DFT results

elementary step CH<sub>2</sub>NCH* → CH<sub>2</sub>NC* + H* on the Si-terminated (011) surface of IrSi (axes b < a < c); rev-vdW-DF2 (remark: not checked against measurements); ΔE<sub>rxn</sub> (species adsorbed separately) -0.06 eV